Crystal & Space group & Case & Functional & Remark & Energy of substitution [eV] \\
\hline
PtHg2GaPb2 & R-3m & substitutional Ag impurity at the Pt site (AgPt), 1 out of 4 & r2SCAN+rVV10 & doubtful: it includes the strain energy of another functional's geometry & 0.89 \\
Cu3SSe2 & Cmcm & substitutional Cl impurity at the Se site (ClSe), 1 out of 12 & PBE & - & 0.19 \\
Co2Al5 & P63/mmc & substitutional Zn impurity at the Al site (ZnAl) (next to 10 Al and 3 Co), 1 out of 20 & r2SCAN & - & 0.60 \\
Ta2O5 & Cmmm & substitutional W impurity at the Ta site (WTa), 1 out of 8 & PBEsol & - & 3.09 \\